ordered HgS₀.₅Se₀.₅ (#8), +2.4% biaxial strain in the (001) plane by DFT-PBEsol → lattice constant a 16.10 Å, lattice constant b 4.358 Å, lattice constant c 7.259 Å, density 7.676 g/cm³, mean distance to the nearest neighbour 2.598 Å, shortest distance from Se to its first shell of neighbours 2.657 Å
ScAlN2 (P4/mmm) by GW (G0W0@PBE) → theoretical band gap 1.85 eV
Cd2ZnCl6 (P-3m1), +4.5% uniaxial strain along [11-20] by PBE0@PBE → theoretical smallest direct gap 5.671 eV
MgCdZn₄O₆ (magnesium cadmium zinc oxide) (#10), +1.6% biaxial strain in the (001) plane by DFT-r2SCAN → electron effective mass 0.21 electron masses
NaAg₃I₄ (sodium silver iodide) (#215) by GFN1-xTB (tight binding) → elastic constant C44 9.03 GPa
WN (tungsten mononitride) (#186) by SCAN → density of states within about 0.2 eV of the Fermi level 0.644 states/eV per atom, mean Fermi velocity 4.210 10⁵ m/s
Br₂CdP₂Y₂ (#160), +0.75% biaxial strain in the (0001) plane by DFT-r2SCAN → lattice constant a 8.308 Å, lattice constant c 20.86 Å, density 4.091 g/cm³, mean distance to the nearest neighbour 2.679 Å, shortest distance from P to its first shell of neighbours 2.406 Å, longest distance from P to its first shell of neighbours 2.707 Å
CaCl2 (P42/mnm), at 1.5 GPa by WC → electron effective mass 0.87 electron masses
ordered ZnIn₀.₅Ga₁.₅O₄ (#166), on the lattice of Zn2InAl3O8 by DFT-r2SCAN (remark: doubtful) → hole mass (harmonic mean over directions) 1.625 m_e
MgAu₂C₂ (magnesium gold carbide) (#164) by PET-OMat-S (machine-learned potential) (remark: without LO-TO splitting) → highest zone-center phonon 307 cm⁻¹
Ti4ZnPbC2 (P-6m2), -2% uniaxial strain along [11-20] by MACE-MPA-0 (machine-learned potential) → volume 14.7 Å³ per atom
ordered Sn₀.₅Si₁.₅GeC (#8), -2% uniaxial strain along [001] by SevenNet-l3i5 (machine-learned potential) (remark: doubtful: it relaxed to a cell whose proportions differ from the given one's by over 8%) → volume 16.9 Å³ per atom